First-principles data

* (11-20)-oriented rhombohedral Sc4Pt2CuZn surface (No. 166), thickness t = 4.6 Å: hybrid DFT (HSE06) work function φ 3.5 eV
* MgHfZrAg (P4mm): DFT (PBEsol) (remark: without LO-TO splitting) highest Γ-point phonon frequency 229 cm⁻¹